Computed values

| Compound | System | Functional | Remark | Result |
|---|---|---|---|---|
| near-interface P vacancy in a pseudomorphic In0.5Ga0.5P/GaAs(001) heterostructure | at a depth of 6.3 Å in the In0.5Ga0.5P from interface 1, with 2 Ga + 2 In as nearest neighbors | r2SCAN meta-GGA | one site in one model; the same calculation in HSE06 missed its lab check | effective U for charge state 0 0.04 eV; effective U for charge state -1 0.43 eV |
| amorphous 5:1:6 indium-gallium-zinc oxide | O atom (neighbours Zn at 1.94 Å (which has 4 O), Zn at 1.94 Å (4 O), In at 2.14 Å (6 O); 3.61 Å from the defect) at an O vacancy (charge 0; the missing O was bonded to 1 In and 3 Zn; nearest metals In at 1.8 Å, Zn at 1.9 Å, Zn at 2.1 Å, Zn at 2.7 Å and Zn at 3.7 Å), broadening width 1 eV, energies corrected to reproduce the experimental peak in ZnO | LAK with a full core hole on r2SCAN geometries | not checked against measurements; a learned potential made the glass | O K-edge XAS peak cross-section (1st of 4 peaks) 0.95 Mb; maximum cross-section σ_max of O K-edge absorption peak 2 of 4 0.65 Mb; O K-edge absorption cross section at the 3rd of 4 peaks 0.40 Mb; photoabsorption cross-section σ at O K-edge peak 4 of 4 0.45 Mb |